With DFT-PBEsol, we obtain for CdZnGa4O8 [F-43m] (-3.6% (110) biaxial strain, out-of-plane dimension fixed) (remark: doubtful) a reciprocal of the direction-averaged inverse hole effective mass of 1.892 m_0. Calculations on MgCdZnO3 [Cm] (at p = 12 GPa) with DFT-PBEsol (remark: doubtful) yield a reciprocal of the direction-averaged inverse hole effective mass of 0.574 m_0. With MS2, we obtain for SnGeSi2O8 [Imm2] a reciprocal of the direction-averaged inverse hole effective mass of 1.362 m_0. Calculations on MgS [P63mc] with DFT (LDA) yield a reciprocal of the direction-averaged inverse hole effective mass of 0.719 m_0. With DFT-r2SCAN, we obtain for Zr2HfO6 [P-3m1] (at the lattice parameters of Zr2TiO6) a reciprocal of the direction-averaged inverse hole effective mass of 0.704 m_0. With DFT-PBEsol, we obtain for Li8SnO6 [R-3] ((10-10) biaxial strain, ε = +2%) (remark: doubtful) a reciprocal of the direction-averaged inverse hole effective mass of 1.775 m_0. With DFT-PBEsol, we obtain for ordered ZnS0.625Se0.375 [P3m1] a reciprocal of the direction-averaged inverse hole effective mass of 0.346 m_0. With PBE+D3(BJ), we obtain for beta-NaS (+3% (0001) biaxial strain, out-of-plane dimension fixed) (remark: doubtful) a reciprocal of the direction-averaged inverse hole effective mass of 0.983 m_0. With GLLB-SC, we obtain for zinc-blende AlP (+1.6% (111) biaxial strain, out-of-plane dimension fixed) a reciprocal of the direction-averaged inverse hole effective mass of 0.385 m_0. Calculations on Ga5AlAs6 [Cm] (uniaxial strain ε = +1.6% along [001]) with DFT (LDA) (remark: doubtful: the gap is so narrow that the bands may be inverted) yield a reciprocal of the direction-averaged inverse hole effective mass of 0.050 m_0. Calculations on ordered Mo0.5W0.5S2 [C2/m] ((100) biaxial strain, ε = +0.5%) with PBE+D3(BJ) yield a reciprocal of the direction-averaged inverse hole effective mass of 0.665 m_0, a ΔE vs. the undeformed cell of 0.683 meV per atom and an avg. in-plane stress (+ = tension) of 1.435 GPa. Calculations on Pb2CuTeO6 [I4/m] with DFT-PBEsol (remark: doubtful: the gap is so narrow that the bands may be inverted) yield a reciprocal of the direction-averaged inverse hole effective mass of 1.123 m_0.